Calculated properties

Task: estimate the r2SCAN result for In5Pt2Sr in Immm.
Answer: E_form -0.64 eV per atom

Task: estimate the r²SCAN+D4 result for monoclinic GeAs in C2/m.
Answer: energy barrier for interlayer sliding 2.62 meV/Å^2 and barrier height for layer gliding (at the higher-barrier gap where there are two) 2.62 meV/Å^2

Q: What does r²SCAN+rVV10 give for Pb3Sb2Te2S4 in R-3m?
A: The calculated band gap is 0.41 eV.

Task: estimate the r2SCAN result for the (10-10) surface of Ti6N in P-31m (slab: large).
Answer: r²SCAN adsorption energy of Cl -2.68 eV, E_ads of OH (r2SCAN) -2.08 eV and r2SCAN adsorption energy of Cl relative to that of OH -0.599 eV

Task: estimate the RPBE result for the (110) GaPdMg4 surface in F-43m.
Answer: Ead of Cl using RPBE -2.07 eV

Task: estimate the r²SCAN+rVV10 result for GaCa2GeN in P21/m.
Answer: modulus of rigidity (G) 44 GPa and Young's modulus of elasticity 108 GPa

Task: estimate the HSE06 result for a neutral sulfur vacancy in InCuSiS4 in I-4 (S-rich chemical potentials).
Answer: formation energy E_f 2.31 eV

Task: estimate the HSE06 result for Sn4TiO10 in P-421m.
Answer: calculated minimum direct band gap 3.18 eV, calculated fundamental gap including spin–orbit effects 3.19 eV, mass density 6.47 g/cm3 and E_hull (compound itself excluded from the hull) 23 meV atom⁻¹